First-principles data

At the RPBE ΔSCF on r2SCAN+rVV10 geometries level, a C atom (in C6H14N; bonded to 3 H and C; one of 4 alike) of the adsorbed product of the step SiH3(NiPr2) → SiH3* + NiPr2* on bare TiN(100) (coverage 0.86 per nm²) (remark: not checked against measurements; the product may have lower forms; the hole is probably overscreened in this small cell) shows a C 1s CLS (reference: C bonded to 3 H and C in SiH3(NiPr2) gas, adsorbate-free surface WF added) of -2.34 eV.
At the PBEsol on r2SCAN+rVV10 geometries level, a RuAl(001)/PbTiO3(001)/RuAl(001) capacitor (P4mm film, Ru-terminated electrodes) under short-circuit boundary conditions (16 cation planes thick, ending in TiO2 below and PbO above, CsCl-type RuAl strained to fit the film, abrupt single-domain model, polarized away from the top interface) (remark: not checked against measurements; the electrode is strained by up to 8.0%; carriers spilled into the film in r2SCAN+rVV10, so barriers and fields reflect a pinned band edge, not the interface) shows an out-of-plane E-field in the film (negative if depolarizing) of -1.7 MV/cm.
At the hybrid DFT (HSE06) level, substitutional Mg on the Cd site in sphalerite-type cadmium(II) telluride shows a sole stable charge state of 0.00 e.
At the HSE06 (partly with r2SCAN force constants) + T-matrix and Boltzmann transport level, the Cr interstitial in zinc-blende GeSi (ordered model, charge +1, 5 unpaired electrons, no free-carrier scattering, 1e20 defects/cm³, 300 K, relaxation-time approximation) (remark: the same calculation in r2SCAN missed its lab check on dopants that give free carriers; leaves out scattering by the defect's spin or reorientation; the real, disordered material conducts heat much less well) shows an upper cutoff frequency for 50% of the cumulative phonon thermal conductivity of 1.6 THz and a phonon mean free path Λ corresponding to a normalized cumulative thermal conductivity of 50% of 940 nm.
At the r2SCAN on r2SCAN+rVV10 geometries level, a surface Cl atom (bonded to Al of the adsorbate; 1.4 Å above the adsorbate-free surface's top heavy atom) beside reacted AlMe3 (split into C2H6AlCl (with Cl from the slab, with no bond to the surface) and CH3 (on Si)) on α-cristobalite SiO2(101) with 4.9 Cl per nm² (coverage 0.61 per nm²) (remark: other products may be lower) shows an atoms-in-molecules (AIM) charge on Cl in the ground state of -0.83 e and a Bader atomic charge q(Cl) in the core-hole final state, hole charge counted of 0.01 e.
At the rev-vdW-DF2 level, the band of the in-plane vibration of H bonded to three Ru (the lower in wavenumber of 2 such; one mode per cell) at the reacting site after the step NMe2* → MeN=CH2* + H* (earlier: NMe2 is adsorbed alone) on clean Ru(0001) (1.0 nm² cell) (remark: not checked against measurements; the product may have lower forms) shows an IIR per cell (E ⊥ surface) of 0.0 km/mol.
At the PBEsol on HSE06 geometries level, an In-on-P antisite in ZB indium monophosphide (charge +2, spin 1, about C3v symmetry, nucleus: In with 4 P at 2.55 to 2.59 Å, 6.3 Å from the atom with the most spin, mean of 3 alike) (remark: the ground state is unsure; the isotropic part lacks core polarization) shows an isotropic part of the ¹¹⁵In hyperfine interaction of 26.5 MHz and an anisotropic ¹¹⁵In hyperfine interaction constant b (A∥ = a + 2b) of 3.03 MHz.
According to r2SCAN+rVV10, the short-circuited Ru(0001)/Pca2_1-HfO2(111)/Ru(0001) heterostructure (6 cation planes thick, hcp Ru strained to fit the film, abrupt single-domain model, polarization counted from cubic fluorite, with 1/2 H added for each outermost cation at its top interface, polarized away from the top interface, planes counted from the interface that the polarization points away from) (remark: not checked against measurements) has a layer-resolved density of states at EF for cation layer 1 of 0.020 per eV per cation, a layer-resolved density of states at EF for cation layer 2 of 0.0011 per eV per cation, a layer-resolved density of states at EF for cation layer 3 of 7.9e-05 per eV per cation, a layer-resolved density of states at EF for cation layer 4 of 0.00029 per eV per cation, a layer-resolved density of states at EF for cation layer 5 of 0.0055 per eV per cation and a layer-resolved density of states at EF for cation layer 6 of 0.12 per eV per cation.